amorphous InGaZnO₄ quenched at 3 K/ps, O atom (bonded to 2 Ga and 1 Zn; 3.40 Å from the defect) at interstitial H (charge +1; as a hydroxyl; nearest metals Zn at 2.6 Å, Ga at 2.6 Å, Zn at 2.7 Å, In at 2.8 Å and In at 3.2 Å)
functional: r²SCAN
remark: such values missed their lab check; a learned potential made the glass; includes a lasting rearrangement of the glass
quadrupole coupling C_Q of ¹⁷O: 5.02 MHz
field-gradient asymmetry η: 0.16